DFT results

## CoNiSi4 [P4/mmm]
r2SCAN results
magnetization M: 0.00 μ_B/atom

## Sn3S4 [C2/m]
r2SCAN+rVV10 results
magnetization M: 0.00 μ_B/atom

## W2Mo2P3Te2 [R3m]
r2SCAN+D4 results
magnetization M: 0.00 μ_B/atom

## ZnS [P42/mnm]
HSEsol results
magnetization M: 0.00 μ_B/atom

## Sn2GeRuS4 [Cc]
r2SCAN results
magnetization M: 0.00 μ_B/atom

## tiemannite (HgSe)
r2SCAN+rVV10 results
magnetization M: 0.00 μ_B/atom

## NiSc5N4 [P6_3/mmc]
r2SCAN results
remark: the magnetic order is undecided
magnetization M: 0.08 μ_B/atom

## ordered K0.5Li0.5O [P6_3/mmc]
r2SCAN results
magnetization M: 0.00 μ_B/atom

## ZnWO4 [P-1]
r2SCAN+U results
magnetization M: 0.00 μ_B/atom

## Sc3Re2GeB2 [Fmm2]
r2SCAN results
magnetization M: 0.04 μ_B/atom

## SrBi2O4 [C2/c]
HSE06+D3 results
magnetization M: 0.00 μ_B/atom

## Co2H [P-3m1]
r2SCAN results
magnetization M: 1.12 μ_B/atom

## Fe5Ni3 [Cmmm]
r2SCAN results
magnetization M: 2.06 μ_B/atom
observed: Fe0.625Ni0.375 (alloy): saturation moment per atom 1.914 μB (2 K, mean moment, mainly fcc)

## MgSc2ZrN4 [P4/mmm]
r2SCAN results
magnetization M: 0.00 μ_B/atom

## SrLaYSe4 [I2_12_12_1]
HSE06 results
magnetization M: 0.00 μ_B/atom

## BaSr3In6Ga2Ge15 [R3]
r2SCAN results
magnetization M: 0.00 μ_B/atom

## Cu3Hg2Ga3Sn4Se16 [P-4]
r2SCAN results
magnetization M: 0.00 μ_B/atom

## RaBaSi [Pnma]
r2SCAN results
magnetization M: 0.00 μ_B/atom

## Sc2Cu3Sb3 [Imm2]
r2SCAN results
magnetization M: 0.00 μ_B/atom

## La9BiP6S2 [R-3]
r2SCAN results
magnetization M: 0.00 μ_B/atom

## YZrRh [Pnma]
PBEsol results
magnetization M: 0.00 μ_B/atom

## Sc6RhN4 [I4/mmm]
r2SCAN results
magnetization M: 0.00 μ_B/atom

## Mn3Ni5 [Cmmm]
r2SCAN results
magnetization M: 0.74 μ_B/atom

## WCo2 [I4/mmm]
r2SCAN results
magnetization M: 0.00 μ_B/atom